gaseous Co(SiH3)(CO)4, name: tetracarbonyl(silyl)cobalt by binary-encounter-Bethe (BEB) theory on G0W0 levels//ωB97X-D3(BJ) (remark: not checked against measurements) → electron-impact ionization rate coefficient (Maxwellian electrons, kT = 2 eV) 3.9e-16 m³/s, electron-impact ionization rate coefficient (Maxwellian electrons, kT = 3 eV) 3e-15 m³/s, electron-impact ionization rate coefficient (Maxwellian electrons, kT = 5 eV) 2e-14 m³/s, electron-impact ionization rate coefficient (Maxwellian electrons, kT = 10 eV) 1.1e-13 m³/s
ordered Ga₀.₅Al₀.₅Sb (P-4m2, tetragonal), Er_{Ga} defect, an ordered alloy, with the pure elements as reservoirs by r²SCAN+rVV10 with HSE06 band edges (remark: the guest's 4f shell is frozen; not checked against measurements) → formation energy with Fermi level in mid gap -0.19 eV, most stable charge with Fermi level in mid gap 0.00 e
Zn_6 cluster adsorbed on Ag(111), lowest flat-lying form by r²SCAN+rVV10 → shortest Zn-Zn distance within the cluster 2.59 Å, shortest distance to a surface Ag atom 2.60 Å, net Bader charge on the cluster 0.65 e, net Hirshfeld spin moment on the cluster 0.0 μB, adhesion energy against the free cluster frozen in this shape (positive if bound) 6.78 eV
ScF3(100) at its fivefold site, ligand transfer F* + AlCl(CH3)2 → Cl* + AlF(CH3)2, which hands Cl to a top Sc atom (originally bonded to 5 F; already with 1 Cl in place of as many F), 1.62 nm² cell by r²SCAN+rVV10 (remark: not checked against measurements; other bonds change too) → reaction energy (from the most strongly bound state found to the separated products) 2.64 eV